DFT results

SiO2 on Si(001) under 1.5% biaxial tension, Si atom (bonded to 2 O at 1.65 Å and 2 Si at 2.31 to 2.37 Å; 0.6 Å into the amorphous SiO2 from the interface) in a stack
functional: PBEsol ΔSCF on HSE06 geometries
remark: atoms' shifts narrowly missed their lab check; one small model of the interface; the frozen core made Si's shifts 12% too large in test molecules; includes this model's interface dipole
core-level Si 2p binding-energy shift (relative to the mean line inside the Si): 1.57 eV
initial-state part of the Si 2p shift (relative to the mean line inside the Si): 0.80 eV
final-state (screening) part of the Si 2p shift (relative to the mean line inside the Si): 0.77 eV